DFT results

Q: What does SCAN+rVV10 give for PtCuTe4 in P2/m?
A: The electronic density of states near the Fermi level (within about 0.4 eV) is 0.484 states/eV per atom.

Q: What does PBEsol give for FeF3 in I41/amd?
A: The highest spin magnetic moment among all atomic sites is 3.955 μ_B.
In the lab, FeF3 (pyrochlore, Fd-3m) shows an ordered moment of 3.32 μB (for Fe, neutron diffraction).

Q: What does HSE06 give for Ca8Y in I4/mmm?
A: The electronic density of states near the Fermi level (within about 0.4 eV) is 0.929 states/eV per atom.

Task: estimate the SevenNet-l3i5 (machine-learned potential) result for a (110)-oriented NaLiZnSe2 surface in C2/m (7.6 Å thin film).
Answer: specific surface energy 0.46 J m⁻²

Q: What does BEEF-vdW give for 2H-NbS2?
A: The electronic density of states near the Fermi level (within about 0.4 eV) is 0.709 states/eV per atom.

Task: estimate the HSE06 result for a lithium-on-gold substitution (Li_Au) in Sr2Au in I4/mcm (1/8 substitution) (remark: doubtful: it includes the strain energy of another functional's geometry).
Answer: substitution energy E_sub 1.48 eV

Task: estimate the rVV10 result for a cadmium-on-bismuth substitution (Cd_Bi) (site 2 of 2) in Ge2Bi2Te5 in R3m (1/8 substitution).
Answer: substitution energy E_sub -0.08 eV

Q: What does PBEsol give for Ti5TaCo4 in P4/mmm?
A: The total magnetic moment per atom is 0.18 μB/atom.

Q: What does optB88-vdW give for a neutral vacancy on the tellurium sublattice (V_Te) (site 1 of 4) in Cd5Zn2Se3Te4 in P1 (28-atom supercell, referenced to the pure elements) (remark: doubtful: it includes the strain energy of another functional's geometry)?
A: The ΔEf is 1.55 eV.

Task: estimate the HSE06 result for Ti3Fe in Cmcm.
Answer: electronic density of states near the Fermi level (within about 0.4 eV) 0.882 states/eV per atom

Task: estimate the r2SCAN result for a nitrogen-on-selenium substitution (N_Se) (next to 3 Mg and 3 Sc) in MgScSe2 in P-3m1 (1/18 substitution).
Answer: unit-cell parameter a 3.837 Å, c-axis lattice parameter 18.75 Å, average nearest-neighbor distance at the 6-coordinate dopant site 2.307 Å and relative change in volume per atom -2.544 %

Task: estimate the PBEsol result for SnBi2Sb in C2/m.
Answer: average volume per atom 30.9 Å³/atom